DFT results

sodium gold chloride NaAuCl6 [C2/m, #12]
functional: r2SCAN+rVV10
hole mass (along b): 1.4 m_e
hole mass (along a): 3.7 m_e

tantalum palladium aluminum carbide Ta3PdAl2C [Fd-3m, #227]
functional: r2SCAN meta-GGA
states at Fermi level with spin-orbit coupling: 0.32 per eV per atom

Y2AlSi [Amm2]
functional: r2SCAN meta-GGA
mean Bader charge (Y): 1.50 e
mean Bader charge (Al): -0.51 e
mean Bader charge (Si): -2.49 e

Cu-Ga compound Cu5Ga3 [Cmmm, #65]
functional: r2SCAN meta-GGA
resistivity times mean free path along worst axis: 9.01 ×10⁻¹⁶ Ω m²